{"formula": "InCoFeTi", "sg": "F4̄3m, #216", "xc": "r2SCAN meta-GGA", "ΔHf [eV/atom]": -0.1}